Simulation summary

According to HSE, a complex of a substitutional Al impurity at the Zr site and a substitutional Ta impurity at the Zr site in monoclinic ZrO2 (P21/c) (charge -1, spin 1/2, about C1 symmetry, nucleus: O with 1 Ta at 2.02 Å and 2 Zr at 2.08 to 2.11 Å, 2.02 Å from the atom with the most spin) has a ¹⁷O isotropic hyperfine coupling constant of 4.01 MHz, a ¹⁷O anisotropic hfi parameter (A∥ − a)/2 of -4.07 MHz, a ¹⁷O quadrupole coupling constant of 2.52 MHz, an EFG asymmetry (Vxx − Vyy)/Vzz of 0.80, a local spin population from Voronoi analysis of 0.045 electrons and a net s-electron spin within the atom's projector augmented-wave sphere of -0.001 electrons.
At the DD-PBE0 on HSE06 geometries level, a complex of a substitutional Mg impurity at the Al site and a substitutional N impurity at the O site in α-Al2O3 (R-3c) (charge 0, spin 1, about C1 symmetry, nucleus: O with 3 Al at 1.83 to 1.94 Å and 1 Mg at 2.07 Å, 2.7 Å from the atom with the most spin) shows a ¹⁷O isotropic hyperfine coupling constant of -6.38 MHz, a ¹⁷O anisotropic hfi parameter (A∥ − a)/2 of -4.74 MHz and a local spin population from Voronoi analysis of 0.049 electrons.
According to HSE, a complex of a substitutional In impurity at the Hf site and a substitutional S impurity at the O site in m-HfO2 (charge 0, spin 1/2, on the O site with 3 Hf at a mean 2.08 Å, about C1 symmetry, nucleus: O with 4 Hf at 2.15 to 2.24 Å, 2.85 Å from the atom with the most spin) (remark: this charge is never the stable one) has a ¹⁷O isotropic hyperfine coupling constant of -12.4 MHz, a ¹⁷O anisotropic hfi parameter (A∥ − a)/2 of -5.84 MHz, a ¹⁷O quadrupole coupling constant of -0.61 MHz, an EFG asymmetry (Vxx − Vyy)/Vzz of 0.40, a local spin population from Voronoi analysis of 0.038 electrons and a net s-electron spin within the atom's projector augmented-wave sphere of 0.002 electrons.